Computed values

With r2SCAN molecular dynamics, we obtain for the recoil ejection of Si from the surface of bare Si(111), with adatoms and rest atoms (2×2) (kick along the outward normal to the Si atom, which has 4 Si-Si bonds to the surface and is outermost, 1.54 nm² cell at 0 K, one trajectory after a recoil of 6.834 eV) a magnetic moment within the Si's atomic spheres (at 8.04 fs) of 0.00 μB, a magnetic moment within the Si's atomic spheres (at 17.19 fs) of 0.09 μB, a magnetic moment within the Si's atomic spheres (at 26.39 fs) of 0.13 μB, a magnetic moment within the Si's atomic spheres (at 40.66 fs) of 0.47 μB, a magnetic moment within the Si's atomic spheres (at 59.53 fs) of 0.52 μB and a magnetic moment within the Si's atomic spheres (at 82.85 fs) of 0.55 μB.